Simulation summary

isolated Cu adatom at an Sn-alloyed A-type step edge on Cu(111) (Sn in alternate edge sites)
functional: r2SCAN+rVV10
remark: this method missed its lab check on barriers; the adatom is metastable, as it's lower once it enters or rearranges the surface; the added element's arrangement is assumed
hop barrier on the terrace at the top of the step: 0.071 eV
migration barrier along the step bottom, by hopping: 0.264 eV
downhill hopping barrier across the step, from the upper edge: 0.632 eV
excess energy of the hop-down transition state over the terrace-hop transition state: 0.644 eV
push-out barrier for step descent, from the upper edge: 0.165 eV
EES (exchange), descent saddle relative to terrace saddle: 0.177 eV

lone iridium adatom at a B step on Ir(111) whose edge has zinc in every second site
functional: RPBE
remark: the same calculation in r2SCAN+rVV10 missed its lab check on barriers; the adatom is metastable, as it's lower once it enters or rearranges the surface; the added element's arrangement is assumed
hop barrier on the terrace at the top of the step: 0.406 eV
migration barrier along the step bottom, by hopping: 0.611 eV
downhill hopping barrier across the step, from the upper edge: 0.997 eV
excess energy of the hop-down transition state over the terrace-hop transition state: 0.322 eV
push-out barrier for step descent, from the upper edge: 0.298 eV
EES (exchange), descent saddle relative to terrace saddle: -0.377 eV